Be2Cu (Fd-3m), Zn substituting for Cu, 1 in 8; PBE; density of states within about 0.4 eV of the Fermi level 0.166 states/eV per atom
AgAl (R-3m); r²SCAN+D4; density of states within about 0.4 eV of the Fermi level 0.314 states/eV per atom
AsBiSeTe2 (R3m), P substituting for Se (P_Se), 25% P; PBE+D3(BJ); computed gap between filled and empty levels 0.000 eV
NaLaTe2 (R-3m), (10-10) surface, 4.0 Å film; HSE06@PBE; computed band gap 1.69 eV
orthorhombic ClNaO4, (001) slab, 10.7 Å film; PBEsol; electron affinity 2.08 eV
3R-MoSe2 (R3m), sheet, 2 layers; rev-vdW-DF2 (remark: doubtful); ionization energy 5.31 eV
CoKO2 (Cmme), Sn substituting for Co (Sn_Co), 1 in 8; r²SCAN (remark: doubtful: the moment doesn't fit the electron count, so bands are partly filled on this k-mesh); net spin moment of the cell 3.61 μB; largest spin moment on one atom 2.576 μB
A-type yttria (P-3m1), (0001) slab, 17.4 Å film; LDA; ionization energy 6.65 eV
In2TeS, sheet; PBE (remark: doubtful: it includes the strain energy of another functional's geometry); energy of mixing from InS and InTe as such sheets 5.056 meV/atom
MnP-type palladium monosilicide (Pnma), (100) slab, 11.1 Å film; PBE; work function 4.82 eV
HgZn3S4 (P3m1), (11-20) surface, 3.9 Å film; HSE06@PBE; electron affinity 3.33 eV
RhNiAs (P4/nmm), (100) surface, 8.9 Å film; r²SCAN; density of states within about 0.2 eV of the Fermi level 0.508 states/eV per atom
CdCl4Zn (C2/m); PBE+D3(BJ); mean spacing of the layers 5.804 Å
Ru2Co5Ge2Si2 (P3m1); LDA; density of states within about 0.4 eV of the Fermi level 1.020 states/eV per atom; spin polarisation near the Fermi level -17.41 %; largest spin moment on one atom 1.149 μB
As5Ga6N (P31m); PET-MAD-S 1.6 (machine-learned potential); volume 20.4 Å³ per atom
AsNaSr (P-62m), neutral vacant Sr site (Va_Sr), 27-atom cell, from the pure elements; PBEsol; formation energy 3.79 eV
HgIn (R-3m), neutral O interstitial defect (O_i), 32-atom cell; PBE; largest shift of a host atom 0.833 Å
delta-tungsten mononitride, (11-20) slab, 10.0 Å film; PBE; surface energy 1.70 J/m²
δ-AuSn, (10-10) slab, 3.8 Å film; PET-MAD-S 1.6 (machine-learned potential); surface energy 0.56 J/m²
ilmenite-type magnesium metagermanate (R-3), Ga substituting for Mg (Ga_Mg), 1 in 8; PBE; substitution energy 4.17 eV
As3GaIn2, film with its surfaces parallel to the (11-20) planes, about 11 Å thick ({110} on the underlying cubic axes); HSE06@PBE; electron affinity 4.09 eV
orthorhombic CuS (Cmcm), (001) surface, 13.7 Å film; PET-OMAD-S (machine-learned potential); surface energy 0.67 J/m²
C2NbTa (P-6m2), O substituting for C (O_C) (next to 6 Ta), 1 in 16; PBE; substitution energy -2.42 eV
SiGe5C2 (P-42m); GFN1-xTB (tight binding); longitudinal speed of sound in a polycrystal 5.756 km/s; transverse speed of sound in a polycrystal 3.105 km/s; elastic Debye temperature 393.0 K
CuPt-ordered GaInP2, (11-20) slab, 8.0 Å film; PBEsol; electron affinity 4.06 eV
GePt2Si (Pmma), (100) slab, 5.0 Å film; PBE; mean distance to the nearest neighbour 2.459 Å; distance between the film's outermost nuclei 2.607 Å; shortest distance between two atoms 2.441 Å
Cd3Hg2S4Se (R3m); PBE; lattice constant a 4.249 Å; lattice constant c 51.96 Å; density 5.798 g/cm³; mean distance to the nearest neighbour 2.583 Å; shortest distance between two atoms 2.564 Å
Co6Ga2HfNbTa2 (P3m1); PBE; density of states within about 0.4 eV of the Fermi level 1.244 states/eV per atom; energy of mixing from TaNbCo3Ga and TaHfCo3Ga in the P-6m2 structure 1.729 meV/atom
GeSi2 (C2/m), neutral Ge-on-Si antisite (Ge_Si) (next to 2 Ge and 2 Si), under -3% of biaxial strain in the (001) plane ({311} on the underlying cubic axes), 36-atom cell; HSE06@PBE; computed widest gap near the Fermi level 0.694 eV; computed gap between filled and empty levels 0.694 eV
Mn3Sn (P63/mmc), (0001) surface, 6.4 Å film; PBE (remark: doubtful: it includes the strain energy of another functional's geometry); surface energy 1.74 J/m²
TaSe2 (tantalum diselenide) (C2/m), two-dimensional crystal, 2 layers; PBE+D3(BJ); density of states within about 0.2 eV of the Fermi level 0.469 states/eV per atom
BN (boron nitride) (P-6m2), two-dimensional crystal, 2 layers; rev-vdW-DF2; cleavage energy 0.38 J/m²